First-principles data

Compound; Symmetry; System; Theory; Remark; Surface energy [J/m2]
gold tin antimonide (AuSn4Sb2); C2/m, no. 12; (100)-oriented surface, slab thickness = 11.9 Å; PBEsol; -; 0.39
magnesium cadmium telluride (Mg2Cd3Te5); C2, no. 5; (100)-oriented surface, slab thickness = 15.3 Å; r2SCAN; -; 0.58
LuLiSTe; P3m1, no. 156; (11-20)-oriented surface, slab thickness = 8.2 Å; AM05; doubtful: it includes the strain energy of another functional's geometry; 0.56
yttrium iron fluoride (YFeF6); Fm-3m, no. 225; (110)-oriented surface, slab thickness = 8.7 Å; HSE06; doubtful: it includes the strain energy of another functional's geometry; 1.20
intermetallic V5Cr4Ni; P4/mmm, no. 123; (110)-oriented surface, slab thickness = 8.2 Å; vdW-DF3-opt2; doubtful: it includes the strain energy of another functional's geometry; 3.04
Mg3BN3; P63/m, no. 176; (0001)-oriented surface, slab thickness = 4.5 Å; r2SCAN+D4; -; 0.90
CdGeN2; I-42d; (110) surface, 6.9 Å film; PET-OMat-S (machine-learned potential); -; 1.36
intermetallic TaNb9; P4/mmm, no. 123; (101)-oriented surface, slab thickness = 12.8 Å; MACE-MPA-0 (machine-learned potential); -; 2.26